Simulation summary

Within HSE06-D3//r2SCAN+rVV10, ZnEt2 adsorbed on bare Ge(111), with adatoms and rest atoms (2×2) (coverage 0.60 per nm², intact) (remark: the same calculation in r2SCAN+rVV10 missed its lab check; at best metastable, as a reacted form is lower in r2SCAN+rVV10) is found to have an adsorption energy (negative if bound) of -0.77 eV. an O vacancy with added 2 H near the interface of Al2O3 on Ga-terminated GaAs(001) (0.1 Å into the amorphous Al2O3 from interface 1, the upper cation-terminated (001) face of GaAs against Al2O3) was studied in DFT-r2SCAN (remark: one site in one model; one charge is only metastable; includes a wider rearrangement of the stack; the same calculation in HSE06 missed its lab check), where its transition level above valence band of GaAs (+2/+1) equals 1.44 eV, its transition level above valence band of GaAs (+1/0) equals -0.12 eV and its transition level above valence band of GaAs (0/-2) equals 1.09 eV. Within transition-state theory on r2SCAN+rVV10, an isolated Ti adatom on Cu(100) under 1.5% biaxial tensile strain (remark: not checked against measurements) is found to have a rate per path of hopping in the easiest direction (25 °C) of 700000 s⁻¹, a rate per path of hopping in the easiest direction (100 °C) of 1.6e+07 s⁻¹, a rate per path of hopping in the easiest direction (250 °C) of 5.3e+08 s⁻¹ and a rate per path of hopping in the easiest direction (400 °C) of 3.7e+09 s⁻¹. the metathesis reaction RhCl(CO)2 + GeH4 → RhH(CO)2 + GeH3Cl in the gas phase was studied in r2SCAN-D4//ωB97X-D3(BJ) (remark: not checked against measurements), where its reaction enthalpy at 298 K equals 30.9 kJ/mol. A C atom (in C10H10LaO3; bonded to H and 2 C; C-C 1.38 to 1.42 Å) of the adsorbed product of the step O-La(C5H5)2* + O3 → O-La(C5H5)(C5H5O3)* (earlier: LaCp3 binds at O-H and loses Cp as CpH) on α-cristobalite SiO2(101) slab with single (Q3) silanols at a coverage of 4.9 nm⁻² (coverage 0.61 per nm²) was studied in HSE06 ΔSCF on r2SCAN+rVV10 geometries (remark: its lab check passed, but had no case like this; the product may have lower forms; less sure, as electrons probably drifted into a level that the hole pulls down), where its core-level C 1s binding energy (from the vacuum level of the adsorbate-free surface, calibrated to one measured line) equals 290.08 eV. La on Hf's site next to interstitial Cu in monoclinic HfO2 in P21/c (charge +1, spin 1/2, about C1 symmetry, nucleus: O with 1 Cu at 1.91 Å, 2 Hf at 2.06 to 2.17 Å and 1 La at 2.34 Å, 1.91 Å from the atom with the most spin) was studied in PBEsol on HSE06 geometries, where its isotropic ¹⁷O hyperfine coupling a equals -33.2 MHz, its axial ¹⁷O hyperfine coupling b (A∥ = a + 2b) equals -17.9 MHz, its quadrupole coupling eQVzz/h of ¹⁷O equals -4.37 MHz and its net spin on the atom (in its Voronoi cell) equals 0.108 electrons. Within DFT-HSE06, Tc incorporated on the Mg sublattice (TcMg) in MgO (charge 0, spin 1/2, about D4h symmetry) is found to have a net spin on all the Mg atoms of 0.01 electrons, a net spin on all the O atoms of 0.15 electrons and a net spin on all the Tc atoms of 0.83 electrons. zinc blende ZnO with Co on 8.33% of the cation sites (stress-free, one quasi-random Zn44Co4O48 cell) was studied in DFT-r2SCAN (remark: not checked against measurements; an electronic state is unsure), where its lattice constant a equals 4.553 Å. the reaction cyclo[C(CH3)(NCH3)N(CH3)SiH2]* → SiH2N(C(CH3)(NCH3))(CH3)* on Ni/Si-terminated NiSi(010) (axes b < a < c) was studied in r2SCAN+rVV10//rev-vdW-DF2 (remark: the same calculation in rev-vdW-DF2 missed its lab check; a bond is so stretched that an adsorbate may be little more than its pieces; the barrier may be far too high, as the path may not begin at the reactant's lowest pose; the path may not begin at the reactant's pose), where its activation barrier from the adsorbed reactant equals 0.37 eV. The etch step (*N)3Si(NH2) + HCl(g) → (*N)2SiCl(NH2) + *NH (HCl breaking the Si-N back bond) on β-Si3N4(10-10) with 4.5 × 10¹⁴ NH2/cm² and 4.5 × 10¹⁴ NH/cm² (1.32 nm² cell) was studied in HSE06-D3(BJ)//r2SCAN+rVV10, where its calculated gap of the thin slab with its surface states (before the step) equals 4.67 eV, its highest occupied level of the slab (before the step, relative to vacuum) equals -5.52 eV, its lowest unoccupied level of the slab (before the step, relative to vacuum) equals -0.85 eV and its calculated gap of the thin slab with its surface states (with the products adsorbed) equals 4.45 eV. Within binary-encounter-Bethe (BEB) theory on Hartree-Fock orbitals with an ωB97M-V threshold, gaseous Ga(OH)(Me-amd)2 (name: bis(N,N'-dimethylacetamidinato)(hydroxo)gallium) (remark: not checked against measurements) is found to have a total electron-impact ionization cross section at 8 eV of 0.219 Å², a total electron-impact ionization cross section at 10 eV of 1.08 Å², a total electron-impact ionization cross section at 12 eV of 2.05 Å², a total electron-impact ionization cross section at 15 eV of 4.46 Å², a total electron-impact ionization cross section at 20 eV of 10.9 Å² and a total electron-impact ionization cross section at 30 eV of 21.0 Å². a V_O filled by one H in amorphous In-Ti-O, In:Ti = 5:1 (mean over sites) was studied in HSE06 + transition-state theory with r2SCAN prefactors (remark: a learned potential made the glass; not checked against measurements; in r2SCAN it would probably ionise first at some sites), where its log10 of the lowest-barrier hop's rate per second (charge +1, H moves among the metals, at 100 °C) equals -5.4, its log10 of the lowest-barrier hop's rate per second (charge +1, H moves among the metals, at 250 °C) equals -0.1 and its log10 of the lowest-barrier hop's rate per second (charge +1, H moves among the metals, at 400 °C) equals 2.9. P on Si's site next to P on Si's site in ZrSiO4 in I41/amd (charge +1, spin 1/2, about Cs symmetry, nucleus: O with 1 Si at 1.61 Å and 2 Zr at 2.19 to 2.21 Å, 2.21 Å from the atom with the most spin, mean of 2 alike) was studied in DD-PBE0 on HSE06 geometries (remark: this charge is never the stable one), where its isotropic ¹⁷O hyperfine coupling a equals 5.59 MHz, its axial ¹⁷O hyperfine coupling b (A∥ = a + 2b) equals -2.14 MHz and its net spin on the atom (in its Voronoi cell) equals 0.043 electrons. An O atom (bonded to 1 Ga and 3 Zn; 3.03 Å from the defect) at an O vacancy with one H 4.0 Å away (charge -1; as H on metal; the missing O was bonded to 1 Ga and 2 Zn; the metals nearest to the vacant site are Zn at 1.4 Å, Zn at 1.7 Å, Ga at 2.1 Å, Ga at 3.1 Å and Zn at 3.2 Å) in amorphous Ga-Zn oxide (Ga:Zn = 1:2) was studied in DFT-r2SCAN (remark: not checked against measurements; a learned potential made the glass; metals trap two of the electrons, and in HSE06 such forms are almost never as stable as charge +1; without the cell's charged background, about 0.2 eV higher per unit of positive charge; with the core hole its sign may differ), where its initial-state O 1s binding-energy shift (relative to its element's mean in the defect-free film) equals 0.18 eV and its initial-state O 1s binding-energy shift (relative to the same atom without the defect) equals 0.01 eV. Within rev-vdW-DF2, subsurface S (interstitial) at stepped Ir(211) (1.4 S atoms/nm², most stable site up to 2.15 Å deep) (remark: this method missed its lab check on pure metals; a host atom moved far off its site) is found to have an absorption energy (S taken from gaseous H2S minus H2, negative if exothermic) of 1.52 eV and an energy relative to S on the surface of 4.07 eV. the gas-phase ion-pair formation e⁻ + SiCl3(StBu) → SiCl2(StBu)⁺ + Cl⁻ + e⁻ was studied in CCSD(T)//ωB97X-D3(BJ) (remark: not checked against measurements), where its thermochemical threshold energy at 0 K equals 7.92 eV.